Be$_2$Cd$_3$SSe$_4$ (space group I$\bar{4}$m2, no. 119), -1.5% biaxial strain in the (001) plane; mBJ (remark: doubtful); hole effective mass (harmonic mean over directions): 0.496 mₑ
ordered Rb$_{0.5}$K$_{0.5}$HI$_2$ (space group I4, no. 79); GGA-PBEsol; hole effective mass (harmonic mean over directions): 0.800 mₑ; energy difference ΔE with respect to the I422 arrangement having 100% dissimilar-atom pairs: -1.434 meV atom⁻¹
LiGeN (space group Pnma); GGA-PBEsol; hole effective mass (harmonic mean over directions): 1.187 mₑ
ZnGa2SnN4 (space group Pm); LAK; hole effective mass (harmonic mean over directions): 0.421 mₑ
Ga$_2$AlAsN$_2$ (space group C222$_1$, no. 20); GGA-PBEsol (remark: doubtful); hole effective mass (harmonic mean over directions): 0.306 mₑ
Se$_3$Te$_2$ (space group Cc, no. 9); r2SCAN+D3(BJ); hole effective mass (harmonic mean over directions): 0.864 mₑ
strontium uranium nickel oxide (Sr$_2$UNiO$_6$) (space group Fm$\bar{3}$m, no. 225); GGA-PBEsol (remark: doubtful); hole effective mass (harmonic mean over directions): 2.139 mₑ
SiHF$_3$ (space group P6$_3$, no. 173), at 8 GPa; TASK (remark: doubtful); hole effective mass (harmonic mean over directions): 3.786 mₑ
C$_{10}$H$_7$F$_2$N$_3$O (space group P$\bar{1}$, no. 2), at 1.5 GPa; r2SCAN+rVV10 (remark: doubtful); hole effective mass (harmonic mean over directions): 1.892 mₑ
Tl$_2$SnSeTe (space group P2$_1$/m, no. 11); mTASK; hole effective mass (harmonic mean over directions): 0.277 mₑ
perovskite KZnF$_3$, -1.2% biaxial strain in the (110) plane; WC (remark: doubtful); hole effective mass (harmonic mean over directions): 1.109 mₑ
InS (space group Pnnm), +4.5% shear strain between [010] and [001]; BLYP; hole effective mass (harmonic mean over directions): 0.561 mₑ
gallium sulfide (GaS) (space group R$\bar{3}$m, no. 166), +2% biaxial strain in the (10-10) plane, other dimensions held; r2SCAN+rVV10; hole effective mass (harmonic mean over directions): 0.605 mₑ
ordered Si$_{0.5}$Sn$_{0.5}$ (space group I$\bar{4}$, no. 82), -0.8% biaxial strain in the (001) plane; GLLB-SC; hole effective mass (harmonic mean over directions): 0.137 mₑ
potassium lithium chromium oxide (KLiCrO$_4$) (space group I$\bar{4}$, no. 82), -1% biaxial strain in the (001) plane; r2SCAN+rVV10 (remark: doubtful); hole effective mass (harmonic mean over directions): 5.442 mₑ
BaCaAl4Se4Te4 (space group C222), +0.75% uniaxial strain along [010]; r²SCAN; hole effective mass (harmonic mean over directions): 0.633 mₑ; strain energy: 0.179 meV atom⁻¹; tension-positive uniaxial stress: 0.269 GPa
magnesium niobium oxide (Mg$_3$Nb$_2$O$_8$) (space group C2/m, no. 12); mBJ (remark: doubtful); hole effective mass (harmonic mean over directions): 3.506 mₑ
C3H9ClSi (space group P21/m), at 1.5 GPa; rVV10 (remark: doubtful); hole effective mass (harmonic mean over directions): 1.573 mₑ
Cu2ZrS3 (space group P21/m); DFT-LDA (remark: doubtful: it relaxed to a cell whose proportions differ from the given one's by over 8%); hole effective mass (harmonic mean over directions): 0.941 mₑ
Pb2Zn3SnS6 (space group P3m1); r²SCAN (remark: doubtful: it relaxed to a cell whose proportions differ from the given one's by over 8%); hole effective mass (harmonic mean over directions): 1.315 mₑ
ordered MgTe$_{0.2}$Se$_{0.8}$ (space group Immm, no. 71), +2% biaxial strain in the (100) plane, other dimensions held; r²SCAN; hole effective mass (harmonic mean over directions): 0.448 mₑ; strain energy: 7.830 meV atom⁻¹; avg. in-plane stress (+ = tension): 2.815 GPa
CsMg$_3$ZnBiAs$_2$ (space group Pmm2, no. 25); TPSS; hole effective mass (harmonic mean over directions): 0.261 mₑ
lead zinc selenide (Pb$_5$ZnSe$_6$) (space group C2/m, no. 12); vdW-DF2; hole effective mass (harmonic mean over directions): 0.328 mₑ
paraelectric thiourea (CH$_4$N$_2$S), at 2 GPa; SG4 (remark: doubtful); hole effective mass (harmonic mean over directions): 1.111 mₑ
BaSiF$_6$ (space group R$\bar{3}$, no. 148); SCAN (remark: doubtful); hole effective mass (harmonic mean over directions): 3.064 mₑ
Al$_5$Sb$_3$Se$_3$ (space group Pmm2, no. 25), +2.4% uniaxial strain along [010], other dimensions held; HLE17; hole effective mass (harmonic mean over directions): 0.323 mₑ
CsBe4As3 (space group P4/mmm), -1.5% uniaxial strain along [001]; mBEEF; hole effective mass (harmonic mean over directions): 0.287 mₑ; strain energy: 1.007 meV atom⁻¹; tension-positive uniaxial stress: -1.084 GPa
Ca$_3$ScNP$_2$ (space group Immm, no. 71); r²SCAN; hole effective mass (harmonic mean over directions): 0.267 mₑ
Pb$_2$CdS$_2$Se (space group C2/m, no. 12); GGA-PBEsol (remark: doubtful: the gap is so narrow that the bands may be inverted); hole effective mass (harmonic mean over directions): 0.204 mₑ
C$_{12}$H$_{12}$F$_{12}$ (space group P$\bar{1}$, no. 2); r2SCAN+rVV10 (remark: doubtful); hole effective mass (harmonic mean over directions): 5.548 mₑ
strontium scandium gold oxide (Sr$_2$ScAuO$_6$) (space group Fm$\bar{3}$m, no. 225), at 6 GPa; HSE (remark: doubtful); hole effective mass (harmonic mean over directions): 2.402 mₑ
C$_3$H$_6$Cl$_6$Si$_3$ (space group P$\bar{1}$, no. 2), at 0.5 GPa; rev-vdW-DF2; hole effective mass (harmonic mean over directions): 2.709 mₑ